Computed values

| crystal | symmetry | case | functional | remark | result |
|---|---|---|---|---|---|
| Cu2CdTiSe4 | I-42m | - | r²SCAN | - | mass per unit volume 5.368 g/cm3; mean nearest-neighbour distance 2.449 Å; a 5.771 Å; unit cell dimension c 11.21 Å; ⟨d⟩ from the Ti site to its 4 NNs 2.419 Å |
| zabuyelite (lithium carbonate) | C2/c, monoclinic | -2.25% (100) biaxial strain, out-of-plane dimension fixed | GGA-PBE | doubtful | harmonic average of the effective mass of holes over crystal directions 5.151 m_e |